DFT results

With r2SCAN, we obtain for tetragonal Sr2RhO4(101) [I41/acd, No. 142] (O termination above SrO and Rh) a moment within spheres of topmost atoms (Rh) of 0.65 μB.
With r2SCAN, we obtain for cubic Co3SnB(110) [Pm-3m, No. 221] (a half layer of Co termination above CoSnB) a moment within spheres of topmost atoms (Co) of 1.69 μB.
Calculations on spinel-type Fe2AlO4(100) (a half layer of Fe2O4 termination above Al) with r2SCAN yield a moment within spheres of topmost atoms (Fe) of 3.47 μB.